Simulation summary

Crystal & System & Functional & Remark & Result \\
\hline
the aqueous cleavage of the Si-Si bond of Si(OH)3-SiH2F (a cluster model of silicon) by OH⁻ & 3 further explicit waters, etchant at 1 mol/L, associative path & DLPNO-CCSD(T)/CBS//B3LYP-D4 plus ωB97M-V/SMD solvation & this method missed its lab check & ΔG(separated reactants → reactant complex) at 25 °C -19.7 kJ mol⁻¹; ΔG$_{TS1}$ referenced to the separate reactants (Si–O bond making and H transfer, T = 25 °C) 31.9 kJ mol⁻¹; Gibbs energy change from the separated reactants to the first intermediate (adduct) at 25 °C 3.5 kJ mol⁻¹; ΔG‡ of TS2 (Si–Si scission, 25 °C) measured from the separated reactants 25.3 kJ mol⁻¹; ΔG of the second intermediate vs. separated reactants (bond broken, new group bound to the center, 25 °C) -22.3 kJ mol⁻¹; ΔG(TS3, H transfer) vs. separated reactants at 25 °C -16.8 kJ mol⁻¹ \\
Si–O bond rupture in Si(OH)$_3$-OH on reaction with H$_3$PO$_4$ in aqueous medium & 1 additional explicit water molecule(s), etchant 1 mol/L, associative pathway & PBE0-D3(BJ)/SMD//B3LYP-D4 & this method missed its lab check & ΔG(separated reactants → reactant complex) at 25 °C 2.9 kJ mol⁻¹; Gibbs energy change from the separated reactants to the first intermediate (adduct) at 25 °C 48.9 kJ mol⁻¹; Gibbs free energy change from the isolated reactants to the second transition state (hydrogen transfer) at 25 °C 51.4 kJ mol⁻¹; relative free energy at 25 °C of the adduct formed as the second intermediate, with the sum of the isolated reactants set to zero 32.8 kJ mol⁻¹; Gibbs free energy of TS3 (Si-O bond cleavage) relative to the separated reactants at 25 °C 37.3 kJ mol⁻¹; Gibbs energy ΔG of the post-reactive complex relative to the reactants at infinite separation (25 °C) 4.6 kJ mol⁻¹ \\
Ge–N bond-breaking step in wet etching of surface-oxidized germanium nitride by aqueous H$_2$O$_2$ (GeF$_3$-NH$_2$ cluster, no O–O scission) & with 3 extra explicit water molecules and 1 M etchant, via an associative route & LC-ωPBE-D3(BJ)/SMD//B3LYP-D4 & this method missed its lab check & ΔG(separated reactants → reactant complex) at 25 °C 33.6 kJ mol⁻¹; Gibbs energy change from the separated reactants to the first intermediate (adduct) at 25 °C 8.0 kJ mol⁻¹; Gibbs free energy change from the isolated reactants to the second transition state (hydrogen transfer) at 25 °C 8.3 kJ mol⁻¹; relative free energy at 25 °C of the adduct formed as the second intermediate, with the sum of the isolated reactants set to zero 0.4 kJ mol⁻¹; relative Gibbs energy of intermediate 3 (adduct, 25 °C, separated reactants = 0) -35.5 kJ mol⁻¹; TS4 Gibbs free energy w.r.t. reactants at infinite separation (Ge–O bond making, 25 °C) -25.1 kJ mol⁻¹ \\
breaking of the In-N bond in a cluster model of InN, In(OH)F(H$_2$O)-NHIn(OH)$_2$(H$_2$O), on reaction with HCl in the aqueous phase & pathway with the new ligand coordinating to the metal first, 3 additional explicit waters, preformed etchant complex at 1 mol/L & r2SCAN-D4/SMD//B3LYP-D4 & this method missed its lab check; includes the metal's uptake of water; the metal may hold too few waters; forms with a further bridge, which can be much lower, were left out & ΔG(separated reactants → reactant complex) at 25 °C -95.4 kJ mol⁻¹; Gibbs free energy of the intermediate (bond intact, new non-water ligand on the metal) relative to the separated reactants at 25 °C -114.6 kJ mol⁻¹; ΔG(TS2, In–N cleavage + H transfer) vs. separated reactants at 25 °C -55.7 kJ mol⁻¹; Gibbs energy ΔG of the post-reactive complex relative to the reactants at infinite separation (25 °C) -127.5 kJ mol⁻¹ \\
Si-N scission by HF with H$_3$PO$_4$ (aqueous, SiCN modeled as the cluster Si(CH$_3$)(OH)$_2$-NHSiH$_3$) & associative route in 1 M pre-associated etchant with 3 extra explicit solvent waters & r2SCAN-D4/SMD//B3LYP-D4 & this method missed its lab check & ΔG(separated reactants → reactant complex) at 25 °C 3.7 kJ mol⁻¹; ΔG$_{TS1}$ referenced to the separate reactants (Si–F bond making and H transfer, T = 25 °C) 27.2 kJ mol⁻¹; ΔG(INT) vs. separated reactants (adduct, 25 °C) -9.1 kJ mol⁻¹; Gibbs free energy of TS2 (Si–N bond cleavage) relative to the separated reactants at 25 °C -6.3 kJ mol⁻¹; Gibbs energy ΔG of the post-reactive complex relative to the reactants at infinite separation (25 °C) -60.0 kJ mol⁻¹ \\
Si nitride Si-N bond cleavage by HF$_2$⁻ (Si(OH)$_3$-NHSiH$_3$ cluster, aqueous phase) & with 6 extra explicit water molecules and 1 M etchant, via an associative route & ωB97M-V/C-PCM//B3LYP-D4 & this method missed its lab check & ΔG(separated reactants → reactant complex) at 25 °C 20.3 kJ mol⁻¹; Gibbs free energy of the first transition state (Si-F bond formation) relative to the separated reactants at 25 °C 59.6 kJ mol⁻¹; ΔG(INT) vs. separated reactants (adduct, 25 °C) 2.5 kJ mol⁻¹; Gibbs free energy of TS2 (Si–N bond cleavage) relative to the separated reactants at 25 °C 6.5 kJ mol⁻¹; Gibbs energy ΔG of the post-reactive complex relative to the reactants at infinite separation (25 °C) -25.7 kJ mol⁻¹ \\
Si-H bond cleavage in SiH(SiH$_3$)$_2$-H (Si cluster model) by aqueous HF & with 2 extra explicit water molecules and 1 M etchant, via an associative route & ωB97M-V/C-PCM//B3LYP-D4 & this method missed its lab check & ΔG(separated reactants → reactant complex) at 25 °C 35.9 kJ mol⁻¹; free energy of TS1 with respect to the isolated reactants at 25 °C (Si–F formation with 2 H transfers) 139.7 kJ mol⁻¹; ΔG(INT) vs. separated reactants (adduct, 25 °C) 134.3 kJ mol⁻¹; Gibbs energy ΔG of the post-reactive complex relative to the reactants at infinite separation (25 °C) -34.4 kJ mol⁻¹ \\
Si nitride Si-N bond cleavage by H$_2$PO$_4$⁻ (Si(NHSiH$_3$)F$_2$-NHSiH$_3$ cluster, aqueous phase) & with 3 extra explicit water molecules and 1 M etchant, via an associative route & r2SCAN-D4/SMD//B3LYP-D4 & this method missed its lab check & ΔG(separated reactants → reactant complex) at 25 °C 11.5 kJ mol⁻¹; Gibbs free energy of the first transition state (Si-O bond formation) relative to the separated reactants at 25 °C 35.8 kJ mol⁻¹; Gibbs energy change from the separated reactants to the first intermediate (adduct) at 25 °C -3.5 kJ mol⁻¹; free energy of the second transition state (2 hydrogen transfers) with respect to the isolated reactants at 25 °C 11.4 kJ mol⁻¹; relative free energy at 25 °C of the adduct formed as the second intermediate, with the sum of the isolated reactants set to zero -9.7 kJ mol⁻¹; Gibbs free energy of TS3 (Si-N bond cleavage) relative to the separated reactants at 25 °C 0.1 kJ mol⁻¹ \\
aqueous acid attack by H$_3$O⁺ on cluster-modeled SiO$_2$ (Si(OSiH$_3$)(OH)$_2$-OSiH$_3$) with hydrolytic Si-O bond rupture & with 6 extra explicit water molecules and 1 M etchant, via an associative route & ωB97M-V/C-PCM//B3LYP-D4 & this method missed its lab check; probably too high, as the hydronium must stay beside the bond & ΔG(separated reactants → reactant complex) at 25 °C 24.1 kJ mol⁻¹; Gibbs energy change from the separated reactants to the first intermediate (adduct) at 25 °C 84.9 kJ mol⁻¹; Gibbs free energy change from the isolated reactants to the second transition state (hydrogen transfer) at 25 °C 88.7 kJ mol⁻¹; relative free energy at 25 °C of the adduct formed as the second intermediate, with the sum of the isolated reactants set to zero 81.6 kJ mol⁻¹; Gibbs energy ΔG of the post-reactive complex relative to the reactants at infinite separation (25 °C) 46.6 kJ mol⁻¹ \\
the aqueous cleavage of the Si-N bond of SiH(OH)2-NHSiH3 (a cluster model of silicon nitride) by HF with H3PO4 & 3 further explicit waters, etchant at 1 mol/L, its parts already together, associative path & r2SCAN-D4/SMD//B3LYP-D4 & this method missed its lab check & ΔG(separated reactants → reactant complex) at 25 °C 10.0 kJ mol⁻¹; free energy of TS1 with respect to the isolated reactants at 25 °C (Si–F formation with 2 H transfers) 30.9 kJ mol⁻¹; ΔG(INT) vs. separated reactants (adduct, 25 °C) -20.8 kJ mol⁻¹; Gibbs energy ΔG of the post-reactive complex relative to the reactants at infinite separation (25 °C) -56.3 kJ mol⁻¹ \\
Cd–Te oxidation by Br$_2$(aq) in CdTe modeled as the Cd(OH)(H$_2$O)$_2$-TeH cluster & reactants plus 3 explicit H2O, etchant conc. 1 M, multistep oxidative route & ωB97M-V/SMD//B3LYP-D4 & this method missed its lab check; a structure keeps a stray imaginary mode; includes the metal's uptake of water; the metal may hold too few waters & ΔG(separated reactants → reactant complex) at 25 °C 11.0 kJ mol⁻¹; Gibbs energy of the first intermediate relative to the separated reactants, with the bond whole and no new group other than water on the metal, 25 °C -84.1 kJ mol⁻¹; Gibbs energy of the second intermediate relative to the separated reactants, with the bond intact and no new group other than water on the metal after the oxidant has split, 25 °C -129.2 kJ mol⁻¹; Gibbs energy of the third intermediate relative to the separated reactants (with the bond whole and no new group other than water on the metal after the oxidant has split, 25 °C) -155.9 kJ/mol; Gibbs energy ΔG of the post-reactive complex relative to the reactants at infinite separation (25 °C) -199.8 kJ mol⁻¹ \\
breaking of the Ti-O bond in a cluster model of TiO$_2$, Ti(OH)F$_2$-OTi(OH)$_3$, on reaction with HF in the aqueous phase & microsolvated by 3 extra waters, 1 mol/L etchant, metal binds the entering ligand first & ωB97M-V/SMD//B3LYP-D4 & this method missed its lab check; includes the metal's uptake of water; the metal may hold too few waters; forms with a further bridge, which can be much lower, were left out & ΔG(separated reactants → reactant complex) at 25 °C -22.6 kJ mol⁻¹; ΔG$_{TS1}$ referenced to the separate reactants (Ti–F bond making and H transfer, T = 25 °C) -6.9 kJ mol⁻¹; Gibbs free energy of the intermediate (bond intact, new non-water ligand on the metal) relative to the separated reactants at 25 °C -66.8 kJ mol⁻¹; Gibbs energy ΔG of the post-reactive complex relative to the reactants at infinite separation (25 °C) -34.4 kJ mol⁻¹ \\